Computed values

* TiNb3C2N2 [R3m], Se substituting for C (next to 3 Nb and 3 Ti), 1 in 8: HSE06 hybrid DFT (remark: doubtful) substitution energy 2.82 eV
* Pd2AuSnSb [P3m1, #156], Al_Sn center, 1 in 6: HSE12s electronic density of states near the Fermi level (within about 0.4 eV) 0.281 states/eV per atom
* MoRu2 [C2/m], (110) surface, 7.8 Å film: r2SCAN meta-GGA WF 4.06 eV
* BaAgIn6 [P4/mmm, #123], Va_Ba[0] center, 32-atom cell: r²SCAN+SOC electronic density of states near the Fermi level (within about 0.4 eV) 0.332 states/eV per atom
* Bi2Ge2O7 [C2/m], (110) surface, 5.7 Å film: HSE06 hybrid DFT E_surf 0.60 J/m2
* In5NP3As [Cm, #8]: DFT-LDA theoretical band gap 0.00 eV
* BaCaSb [P4/nmm, #129]: vdW-DF2 E_f -0.86 eV per atom
* TiW2Mn, thin (110)-oriented layer, about 9 Å thick: PBEsol+DMFT largest screened d-shell local moment in the paramagnetic phase 1.720 Bohr magnetons, maximum instantaneous local moment of a d shell 2.632 Bohr magnetons, quasiparticle mass renormalization 1.758
* CuZn3InS5 [P1], Cl substituting for S (site 2 of 10), 5% Cl: DFT-LDA (remark: doubtful: the moment doesn't fit the electron count, so bands are partly filled on this k-mesh) net spin magnetization integrated over the cell 0.750 Bohr magnetons, largest on-site spin moment 0.369 Bohr magnetons
* ordered Cd0.75Hg0.25Te [Amm2, #38]: WC mean atomic volume 36.6 Å³ per atom
* Tl2SnF2BrCl3 [C2, #5]: r²SCAN+rVV10 mean atomic volume 25.0 Å³ per atom
* Zn3STe2(0 1 0) surface [Imm2, #44], 12.4 Å film: BEEF-vdW electron affinity χ 4.02 eV
* CuBiSF2(1 1 0) surface [Cmcm, #63], 11.0 Å film: HSE06 hybrid DFT mean nearest-neighbour distance 2.202 Å, vertical distance between the film's topmost and bottommost nuclei 9.992 Å, minimum nearest-neighbour distance 2.163 Å
* SrCo2GeP(1 0 0) surface [I4mm, #107], 5.7 Å film: HSE06 hybrid DFT WF 3.69 eV
* MnPd2Pt2Zn3 [Pmmm]: PBEsol+DMFT largest screened d-shell local moment in the paramagnetic phase 3.995 Bohr magnetons, maximum instantaneous local moment of a d shell 4.079 Bohr magnetons
* CsKZnSn [Ama2], (010) surface, 12.3 Å film: HSE03+SOC electron affinity χ 2.29 eV